| Crystal | Case | Method | Remark | Lowest-energy charge state with the Fermi level at the InP valence band edge [e] | Lowest-energy charge state with the Fermi level at the InP CBM [e] |
|---|---|---|---|---|---|
| P vacancy near the HfO2/InP(001) (In-terminated) interface | 2.0 Å into the InP from interface 2, the lower cation-terminated (001) face of InP against HfO2, at a site bonded to 4 In | HSE06 | one site in one model; shallow levels aren't counted; includes a wider rearrangement of the stack | 3 | -1 |